Simulation summary

Calculations on hawleyite (cadmium sulfide) (-0.5% uniaxial deformation along [001]) with r2SCAN yield a strain energy of 0.085 meV atom⁻¹ and a tension-positive uniaxial stress of -0.127 GPa.
With DD-PBE0, we obtain for RbGeSbBr$_6$ (space group P312) (+1% uniaxial deformation along [0001]) a theoretical lowest direct bandgap of 4.263 eV.
With PBEsol, we obtain for TaVGa$_2$ (space group Amm2) an electronic density of states near the Fermi level (within about 0.2 eV) of 0.366 states/eV per atom, an average Fermi velocity of 3.543 10⁵ m/s, a G$_{Hill}$ of 52.15 GPa, an E$_{VRH}$ of 141.7 GPa, a ν (Hill average) of 0.359 and a polycrystalline longitudinal elastic wave velocity v$_l$ of 4.813 km/s.
With rev-vdW-DF2, we obtain for In2SeI4 (space group I4/mmm) a V/N of 41.0 A^3/atom.
Calculations on NiAu$_3$ (space group P4/mmm) ((001)-plane biaxial strain: -1.5%) with r2SCAN yield an ε$_{zz}$ (z normal to the (001) plane) of 2.720 %.
Calculations on Hf$_2$GaSi$_3$ (space group R$\bar{3}$m) with optB88-vdW yield an electronic density of states near the Fermi level (within about 0.2 eV) of 0.519 states/eV per atom.
With MS-B86bl, we obtain for Fr2AgAsCl6 (space group Fm-3m) an electron band mass of 0.34 m_e.
With HSE06+BSE, we obtain for calcium pyroantimonate (space group C2/m) a binding energy of the lowest zero-momentum exciton of 1.197 eV, an E$_{opt}$ (first bright exciton) of 3.507 eV and a n$_{BSE}$(589 nm) of 1.885.
Calculations on Ta$_2$PtAl$_3$ (space group P6$_3$/mmc) with HSEsol+SOC yield a theoretical energy gap of 0.00 eV.
With PET-MAD-S 1.6 (machine-learned potential), we obtain for ordered Mg$_{0.2}$Cd$_{0.4}$Zn$_{0.4}$Te (space group R3m) a bulk modulus B of 40 GPa.
With rVV10, we obtain for selenium (space group C2/m) a lowest optical-branch frequency at the BZ center (negative for an imaginary mode) of 62.57 cm^-1.
With LDA, we obtain for Ta$_3$ZrW$_2$ (space group P4/mmm) (+2% uniaxial deformation along [001]) a V/N of 17.4 A^3/atom.
Calculations on ordered BaS$_{0.2}$Se$_{0.8}$ (space group Immm) (+2.4% uniaxial deformation along [010]) with r2SCAN yield a strain energy of 4.971 meV atom⁻¹ and a tension-positive uniaxial stress of 1.759 GPa.
With PBEsol, we obtain for Cu$_3$PTe$_4$ (space group P$\bar{4}$3m) a ν (Hill average) of 0.366, a polycrystalline longitudinal elastic wave velocity v$_l$ of 3.802 km/s, a transverse elastic wave velocity in the polycrystal of 1.750 km/s and an elastic-constant Debye temperature T$_D$ of 200.5 K.
With BEEF-vdW, we obtain for HRhS2 (space group Pmn21) (+2% biaxial strain in the (010) plane, other dimensions held) (remark: without LO-TO splitting) a maximum zone-center phonon frequency (no LO-TO splitting) of 2581 cm^-1.
With PBEsol+D3(BJ), we obtain for Cd$_2$Al$_2$Se$_3$Te$_2$ (space group P$\bar{3}$m1) a V/N of 26.1 A^3/atom.